transition-state theory on ωB97M(2)//PBE0-D3(BJ) predicts that the gas-phase reaction As(OEt)3 + HF → AsF(OEt)2 + EtOH (remark: not checked against measurements; the barrier from the reactants' complex may be much higher) has a log10 of the reaction frequency per molecule (s⁻¹) in 100 Pa of co-reactant at 200 °C of -3.8, a log10 of the reaction frequency per molecule (s⁻¹) in 100 Pa of co-reactant at 300 °C of -2.7 and a log10 of the reaction frequency per molecule (s⁻¹) in 100 Pa of co-reactant at 400 °C of -2.0.

RPBE//rev-vdW-DF2 predicts that the reaction W((CH3)3CN)(N(CH3)2)* → W((CH3)3CN)* + N(CH3)2* on Si-terminated tetragonal WSi2(112) has a forward barrier Ea,fwd, referenced to the adsorbed reactant of 0.27 eV.

r2SCAN+rVV10 predicts that Y-doped polar orthorhombic Hf₀.₅Zr₀.₅O₂ (Pca2₁) with Y on 12.5% of cation sites and charge-compensating vacancies on 3.12% of O sites (stress-free, one quasi-random Hf14Zr14Y4O62 cell) has an effective number of nearest neighbors of Y of 6.8, an average bond length of Y of 2.287 Å, an effective number of nearest neighbors of Hf of 6.5, an average bond length of Hf of 2.122 Å, an effective number of nearest neighbors of Zr of 6.6 and an average bond length of Zr of 2.143 Å.

rev-vdW-DF2//r2SCAN+rVV10 predicts that the reaction N-H* + HfCl4 → N-HfCl3* + HCl on SiO₂(101) (α-cristobalite, NH₂ coverage 4.9 nm⁻²) (1.63 nm² cell) (remark: not checked against measurements; the slab has a lower form; the surface is metastable, as it has a lower form) has a final-state energy with products adsorbed, relative to reactants at infinite separation of -0.36 eV, an overall energy change of reaction from isolated reactants to isolated products of -0.07 eV and an energy of desorption of the volatile product of 0.28 eV.

ωB97M-V//ωB97X-D3(BJ) predicts that the gas-phase dissociative ionization e⁻ + iPr-amd → (CH3)2CHNCNCH(CH3)2 + CH3⁺ + 2 e⁻ (parent molecule: the neutral radical of the N,N'-diisopropylacetamidinato ligand) (remark: not checked against measurements) has a 0 K thermochemical limit for the reaction of 10.82 eV.

r2SCAN on r2SCAN+rVV10 geometries predicts that an isolated slab with 8 metal-atom layers built from bulk P42/nmc HfO₂ in the (100) orientation (indexed on a 3.6 × 3.6 × 5.2 Å cell, with 1 H2O taken up on each face per 37 Å² cell) (remark: the same calculation in r2SCAN+rVV10 missed its lab check; it may have no barrier to the lower form; only metastable) has a surface formation energy (mean of both faces, relative to the crystal and free H2O at 0 K) of 0.73 J m⁻².

r2SCAN+rVV10//rev-vdW-DF2 gives AlH₂(N(CH₃)₃) adsorbed on Al-terminated Al₃Ti(110) (remark: the same calculation in rev-vdW-DF2 missed its lab check) a formation energy w.r.t. Al(s) + CH₄(g) + NH₃(g) + H₂(g) of 1.25 eV.

r2SCAN+rVV10//rev-vdW-DF2 gives Al–amidinate bond cleavage on Al/Co-terminated CoAl(110) (Al(iPr-amd)(C₂H₅)* → Al(C₂H₅)* + iPr-amd*) (iPr-amd: N,N'-diisopropylacetamidinate) (remark: the same calculation in rev-vdW-DF2 missed its lab check; the slab's lower magnetic state isn't used) a forward barrier Ea,fwd, referenced to the adsorbed reactant of 0.29 eV.

LAK on r2SCAN geometries predicts that heavily Mg-doped GaN (P6₃mc) at a doping level of 9.2×10²⁰ cm⁻³ (2.08% of Ga replaced) (periodic array of neutral dopants, at the undoped r2SCAN lattice, no spin-orbit coupling) (remark: the same calculation in HSE06 missed its lab check) has a Moss–Burstein shift from rigid-band doping of the pure host to the same hole concentration of 0.227 eV, a hole optical mass from rigid-band filling of the pure host to the same carrier concentration of 1.47 m_0 and an unscreened plasma energy Ep for an equal density of holes in the frozen band structure of the undoped crystal of 0.927 eV.

PBEsol gives aluminum–titanium co-doped tetragonal ZrO₂ (P42/nmc), on 12.5% and 6.25% of cation sites respectively, with 3.12% of O sites vacant as compensation (stress-free, one quasi-random Zr26Al4Ti2O62 cell) (remark: not checked against measurements; the tetragonal cell is distorted, and is tetragonal only on average) an ε∞ (mean) of 5.26.

r2SCAN-D4/SMD//B3LYP-D4 predicts that the aqueous cleavage of the Ge-H bond of GeH2(GeH3)-H (a cluster model of germanium) by HF2⁻ (3 further explicit waters, etchant at 1 mol/L, direct path with no adduct) (remark: this method missed its lab check; ωB97M-V's barriers for Ge and SiGe are far above those from measured etch rates) has an effective activation Gibbs energy at 25 °C (maximum rise above the lowest preceding minimum, reactants included) of 119.8 kJ/mol and a log10 of the per-bond transition state theory rate in s⁻¹ at 25 °C in 1 M etchant of -8.2.

DD-PBE0 on HSE06 geometries gives Al on Si's site next to interstitial Cr in diamond cubic Si in Fd-3m (charge 0, spin 5/2, about C3v symmetry, nucleus: Si with 4 Si at 2.35 to 2.36 Å, 4.5 Å from the atom with the most spin, mean of 6 alike) (remark: the isotropic part lacks core polarization) an isotropic part of the ²⁹Si hyperfine tensor of -3.20 MHz and an anisotropic part b of the silicon-29 hyperfine interaction (where A∥ = a + 2b) of -0.20 MHz.